Computed values

| compound | symmetry | case | functional | result |
|---|---|---|---|---|
| Na2ZrTeO6 | R-3 | V substituting for Zr, 1 in 4 | DFT (r2SCAN) | lattice parameter a 5.470 Å; lattice constant c 13.50 Å; ⟨d_NN⟩ (dopant site, 6-fold coordination) 1.968 Å; volumetric strain based on volume per atom -2.669 % |
| Ta2RuNiSi2 | R3m | - | DFT (r2SCAN) | lattice parameter a 4.077 Å; lattice constant c 19.95 Å |